Simulation summary

According to PET-MAD-S 1.6 (machine-learned potential), SrAgSeH (space group P4/nmm) has a compression modulus of 47 GPa.
According to DFT-PBE, ordered Mg0.5Zn0.5O (space group P3m1) (+1.5% shear strain between [1-100] and [11-20]) has a ΔE vs. the undeformed cell of 0.380 meV per atom and a shearing stress (τ) of 0.668 GPa.
At the rSCAN level, AlIn2GaAs4 (space group P-42m) (+1.6% uniaxial strain along [001], other dimensions held) shows a computed smallest valence-to-conduction band gap at the same k-point of 0.580 eV.
According to SevenNet-0 (machine-learned potential), Ba2CaPb3O9 (space group P-3m1) has a lowest zone-centre optic mode frequency (negative when imaginary) of -183.0 1/cm.
At the PET-OMat-S (machine-learned potential) level, MnGa4 (space group Im-3m) shows a ΔE_f of -0.18 eV per atom.
According to PET-OMat-S (machine-learned potential), CdSnO2 (space group P4/nmm) (at 3 GPa) has an average volume per atom of 19.6 Å³/atom.
According to SevenNet-l3i5+D3(BJ) (machine-learned potential), SrAl6ZrO12 (space group C2) (-2% biaxial strain in the (100) plane) has a ΔE vs. the undeformed cell of 6.242 meV per atom and a direction-averaged in-plane stress σ_ip (positive for tension) of -4.224 GPa.
According to DFT-PBE, Cs2PbSnI6 (space group Pmc2_1) (+1.5% biaxial strain in the (001) plane) has an electron effective mass m* of 0.52 mₑ.